Zn$_{2}$GeSiP$_{4}$ (space group I$\bar{4}$) by r2SCAN -> bulk modulus B 89 GPa